At the DFT-PBEsol level, Ru5Pt2Ni [R-3m] shows a ΔE_f of 0.44 eV/atom.
At the evGW0@r²SCAN level, Mg2SnSe4 [I-42m] shows a calculated E_g (direct) of 3.516 eV.
According to DFT-r2SCAN, Hf4C3O [R-3m] has an atomic volume of 12.4 Å³ per atom.
At the PET-OMat-S (machine-learned potential) level, rhombohedral Ta₃Cr₃Ge₂ [R32] (remark: without LO-TO splitting) shows a highest phonon wavenumber at q = 0 (without LO–TO splitting) of 270 1/cm.